Simulation summary

The (11-20) surface of CoCu (R-3m) (7.4 Å film) was studied in PET-OMat-S (machine-learned potential), where its surface energy equals 2.00 J/m².

A Scᵢ⁰ center in InO₃Sc (P6₃/mmc) (supercell of 30 atoms) was studied in HSE06 (remark: doubtful), where its total spin magnetic moment of the cell equals 0.496 μB and its max. atomic spin moment m_s equals 0.081 μB.

A v_S⁰ center in S₃SeSn₂ (P-3m1) (36-atom supercell, referenced to the pure elements) was studied in PBE+D3(BJ), where its energy of formation equals 1.93 eV.

Within PBEsol, a Cd_Au center in AuSnY (P6₃mc) (16.7% Cd doping) is found to have a density of states within about 0.4 eV of the Fermi energy of 0.309 states/eV per atom.

Within PET-MAD-S 1.6 (machine-learned potential), C₃Nb₂Ta (10-10) (P-3m1) (11.0 Å thick) is found to have a surface energy of 3.48 J/m².

Within r2SCAN, the (11-20) surface plane of Ga₂S₃ (gallium sesquisulfide) (R-3) (12.4 Å thick) (remark: doubtful: the cells may differ in a second way, such as a distortion that only some of them made, so their differences needn't come from the stated change) is found to have an ionisation energy of 6.65 eV.

As₂GaIn₃P₂ (Amm2) was studied in PBE+D3(BJ), where its formation energy referenced to the Amm2 phases of In₃GaP₄ and In₃GaAs₄ equals 6.406 meV per atom.

The (110) surface of Hf4ZrC5 (C2/m) (9.3 Å film) was studied in PBEsol, where its surface energy equals 3.84 J/m².